HSE06 hybrid DFT predicts that a missing Si atom near the SiO2/4H-SiC(11-20) interface (in 4H-SiC, d = 6.8 Å from interface 1, site CN = 4 (C)) (remark: one site in one model; this method missed its lab check) has a fixed-geometry -2 → -3 level above the valence-band edge of 4H-SiC of 3.21 eV, a structural relaxation energy after vertical charging, q = -2 to q = -3 of 0.35 eV, a fixed-geometry -3 → -2 level above the valence-band edge of 4H-SiC of 2.50 eV, a structural relaxation energy after vertical charging, q = -3 to q = -2 of 0.36 eV and a configuration coordinate displacement ΔQ for the -2/-3 transition of 0.9 amu^½ Å.
r2SCAN meta-GGA predicts that ZnO in P63mc (wurtzite structure, in uniaxial strain normal to (0001), lateral lattice held) has a P-wave modulus M at small strain of 220 GPa.
r2SCAN on HSE06 geometries gives Fe replacing Al (Fe_Al) in wurtzite AlN (charge -1, spin 2, about Cs symmetry, nucleus: Al with 4 N at 1.84 to 1.91 Å, 3.11 Å from the atom with the most spin, mean of 2 alike) a ²⁷Al nuclear quadrupole coupling constant (NQCC) of -4.27 MHz and a Voronoi atomic spin population ρ of 0.010 electrons.
r2SCAN+rVV10 gives interstitially incorporated H close to where an amorphous HfO2 film meets a single layer of WSe2 (interface 1, 0.3 Å deep in monolayer WSe2, binds 1 O when in charge state +1 and 1 Hf when in charge state -1) (remark: one site in one model; the same calculation in HSE06 missed its lab check) a disproportionation energy U_eff for 2 D^q → D^(q+1) + D^(q−1), q = 0 of -2.83 eV.